Calculated properties

hexagonal lanthanum oxide, vacant O site complexed with substitutional F on the O site (Va_O–F_O), -2 charge state, S = 3/2, on a 6-fold coordinated O site (mean O–La distance 2.73 Å) and a 4-fold one (mean O–La distance 2.39 Å), near-Cs symmetry / r2SCAN on HSE06 geometries (remark: the ground state is unsure) / combined contribution of all fluorine atoms to the net spin magnetisation: 0.07 electrons / combined contribution of all lanthanum atoms to the net spin magnetisation: 1.93 electrons / combined contribution of all oxygen atoms to the net spin magnetisation: 1.00 electrons
HfZrO4 in Pc, F on O's site next to La on Hf's site, polar orthorhombic phase, Hf and Zr in alternate (001) planes, charge +1, spin 1/2, on the O site with 1 Hf and 2 Zr at a mean 2.11 Å, about C1 symmetry / r2SCAN on HSE06 geometries (remark: a lower, rearranged state exists) / combined contribution of all fluorine atoms to the net spin magnetisation: 0.00 electrons / combined contribution of all hafnium atoms to the net spin magnetisation: -0.02 electrons / combined contribution of all lanthanum atoms to the net spin magnetisation: 0.03 electrons / combined contribution of all oxygen atoms to the net spin magnetisation: 0.99 electrons / combined contribution of all zirconium atoms to the net spin magnetisation: -0.01 electrons
monoclinic hafnium oxide in P2_1/c, substitutional La on the Hf site complexed with substitutional F on the O site (La_Hf–F_O), charge state -1, total spin 1/2, O site with CN = 3 (avg. O–Hf 2.08 Å), point group ≈ C1 / DD-PBE0 on HSE06 geometries (remark: this charge is never the stable one) / combined contribution of all fluorine atoms to the net spin magnetisation: 0.01 electrons / combined contribution of all hafnium atoms to the net spin magnetisation: 0.64 electrons / combined contribution of all lanthanum atoms to the net spin magnetisation: 0.00 electrons / combined contribution of all oxygen atoms to the net spin magnetisation: 0.35 electrons
monoclinic zirconia in P2_1/c, F interstitial complexed with substitutional Nb on the Zr site (F_i–Nb_Zr), spin-1/2 center with charge -1 and roughly C1 symmetry / r2SCAN on HSE06 geometries / combined contribution of all fluorine atoms to the net spin magnetisation: 0.00 electrons / combined contribution of all niobium atoms to the net spin magnetisation: 0.74 electrons / combined contribution of all oxygen atoms to the net spin magnetisation: 0.19 electrons / combined contribution of all zirconium atoms to the net spin magnetisation: 0.06 electrons
GaN (gallium nitride), F interstitial complexed with substitutional Li on the Ga site (F_i–Li_Ga), net charge -2, electron spin 1/2, roughly Cs local symmetry / DD-PBE0 on HSE06 geometries / combined contribution of all fluorine atoms to the net spin magnetisation: 0.09 electrons / combined contribution of all gallium atoms to the net spin magnetisation: -0.01 electrons / combined contribution of all lithium atoms to the net spin magnetisation: 0.00 electrons / combined contribution of all nitrogen atoms to the net spin magnetisation: 0.92 electrons
ZrSiO4 in I41/amd, F on O's site next to N on O's site, charge -1, spin 1/2, about Cs symmetry / PBEsol on HSE06 geometries (remark: this charge is never the stable one) / combined contribution of all fluorine atoms to the net spin magnetisation: 0.03 electrons / combined contribution of all nitrogen atoms to the net spin magnetisation: 0.00 electrons / combined contribution of all oxygen atoms to the net spin magnetisation: 0.17 electrons / combined contribution of all silicon atoms to the net spin magnetisation: 0.03 electrons / combined contribution of all zirconium atoms to the net spin magnetisation: 0.77 electrons
HfSiO4 (hafnium silicate) in I4_1/amd, substitutional P on the Si site complexed with substitutional F on the O site (P_Si–F_O), net charge +1, electron spin 1/2, roughly Cs local symmetry / PBEsol on HSE06 geometries (remark: this charge is never the stable one) / combined contribution of all fluorine atoms to the net spin magnetisation: 0.00 electrons / combined contribution of all hafnium atoms to the net spin magnetisation: 0.04 electrons / combined contribution of all oxygen atoms to the net spin magnetisation: 0.48 electrons / combined contribution of all phosphorus atoms to the net spin magnetisation: 0.46 electrons / combined contribution of all silicon atoms to the net spin magnetisation: 0.03 electrons
cubic yttrium oxide, vacant O site complexed with substitutional F on the O site (Va_O–F_O), spin-1/2 center with charge 0 and roughly C1 symmetry / DD-PBE0 on HSE06 geometries / combined contribution of all fluorine atoms to the net spin magnetisation: 0.05 electrons / combined contribution of all oxygen atoms to the net spin magnetisation: 0.31 electrons / combined contribution of all yttrium atoms to the net spin magnetisation: 0.64 electrons